First-principles data

[r2SCAN+rVV10] free-standing ZrO2 slab (parent phase: tetragonal P42/nmc, orientation: (101), cation layers: 5), hkl in the 3.6 × 3.6 × 5.2 Å cell setting, 4 HF/45 Å² adsorbed on each face (remark: not checked against measurements): surface stress σ_s parallel to the 7.19 Å side of the cell (+ tensile, − compressive) = -2.22 N/m, in-plane surface stress normal to the 7.19 Å lattice vector (positive = tensile) = 0.31 N/m, abs. shear surface stress (along the 7.19 Å cell axis) = 0.00 N/m